Calculated properties

crystal & case & theory & remark & electron effective mass m* [m₀] \\
\hline
bulk Janus 3R-MoSSe & +1% uniaxial strain parallel to [112̄0] & rev-vdW-DF2 & doubtful & 0.66 \\